First-principles data

[DD-r2SCANH with spin-orbit coupling] MgSb2O4 (#135): computed band gap = 4.2 eV
[r2SCAN+U] GeO2 (#12): computed least direct gap = 3.17 eV [experiment: GeO2 (rutile, P42/mnm): band gap 4.68 eV]
[r2SCAN meta-GGA] Zr-Fe-Co-Ga compound ZrFe3Co3Ga6 (#2) (remark: 28% if the elements aren't told apart): share of the equilibrium shape on its main form of face = 19 %
[r2SCAN+rVV10] Li2BaAs (Pmmn), (101) surface: surface energy = 0.6 J/m2
[r2SCAN meta-GGA] Mg-Rh-Ga compound Mg3Rh3Ga (#107), (001) slab: surface energy = 0.5 J/m2
[HSE06 hybrid DFT] ZnGaON (#26): volume = 12 Å³/atom
[r2SCAN meta-GGA] ScIn28Ga3O48 (P-1): computed band gap = 1.8 eV
[r2SCAN meta-GGA] yttrium hafnium oxide (Y3HfO6) (#11): largest atomic moment = 0.17 μB, magnetisation = 0.00 T, lead of parallel spins over the best other order = -72 meV per magnetic atom
[r2SCAN+rVV10] Pb4Sn11VTe16 (Cm) (remark: the magnetic order is undecided): magnetic moment = 0.1 μB/atom
[r2SCAN+U+rVV10] Mg4NiO4(OH)2 (#166): formation energy = -2.3 eV/atom
[DD-r2SCANH with spin-orbit coupling] Sn4TeSe3 (#6): excess of the least direct gap over the band gap by DD-r2SCANH = 0.31 eV
[HSE06 hybrid DFT] CdCN2 (#166): computed least direct gap = 3.68 eV, computed band gap with spin-orbit coupling = 3.65 eV, density = 4.75 g/cm³, energy above competing phases = 99 meV/atom